Simulation summary

Y2Ge2N4Se [P-3] was studied in r2SCAN+rVV10, where its volume equals 16.0 Å³ per atom.
MgSc2TaS6 [C2/m] was studied in r2SCAN+rVV10, where its volume equals 20.2 Å³ per atom.
Within r2SCAN, Ba2BeN2 [C2/m] is found to have a density of 5.23 g/cm³, an energy above competing phases of 51 meV/atom and a cohesive energy of 4.33 eV/atom.
NiMnS2 [P-3m1] was studied in r2SCAN+rVV10, where its formation energy equals -0.81 eV per atom.
TlRuO4 [P2_1/c] was studied in r2SCAN, where its formation energy equals -0.94 eV per atom.
Within r2SCAN+rVV10, Fe3InO6 [P-3m1] is found to have a bulk modulus of 194 GPa.
Within r2SCAN, Hf3Mn2RuO [F-43m] is found to have a net magnetic moment of 0.00 μB per atom.
Within r2SCAN+rVV10, MgMo2Se7 [P-3m1] (remark: the magnetic order is undecided) is found to have a net magnetic moment of 0.04 μB per atom.
NaLaScTaO6 [Pc] was studied in r2SCAN, where its formation energy equals -3.37 eV per atom.
Ag2HfIrO5 [Pm] was studied in r2SCAN, where its density equals 9.26 g/cm³, its energy above competing phases equals 65 meV/atom, its cohesive energy equals 5.28 eV/atom and its states at Fermi level equals 0.16 per eV per atom.
YRuVO6 [Pmna] was studied in r2SCAN, where its density equals 5.09 g/cm³, its energy above competing phases equals 80 meV/atom and its cohesive energy equals 6.08 eV/atom.
Rb2K2ZrPo4 [P-4] was studied in r2SCAN, where its formation energy equals -1.02 eV per atom.
Within r2SCAN+U, IrV2O5 [Pm] (remark: the magnetic order is undecided) is found to have a net magnetic moment of 0.26 μB per atom.
Within r2SCAN, HfMn [Pm-3m] is found to have a bulk modulus of 68 GPa.
Ge2Si [Cmcm] was studied in r2SCAN, where its formation energy equals 0.02 eV per atom.
BeGa2GeN4 [P3m1] was studied in r2SCAN, where its density equals 5.45 g/cm³, its energy above competing phases equals 170 meV/atom and its cohesive energy equals 4.60 eV/atom.